Crystal & Theory & Remark & Shortest adatom–Au bond length at the saddle point of the hop with the lowest activation energy [Å] & Adatom z coordinate at the saddle point of the easiest hop, with the clean surface's topmost atom at z = 0 [Å] & Bader charge at the transition state of the lowest-barrier hop [e] & Adatom spin moment magnitude (Hirshfeld) at the lowest-barrier hopping saddle point [Bohr magnetons] \\
\hline
a single Ta adatom on Au(111) under 3% of biaxial tension & r²SCAN+rVV10 & a lower site may have been missed & 2.48 & 1.47 & 1.34 & 0.95 \\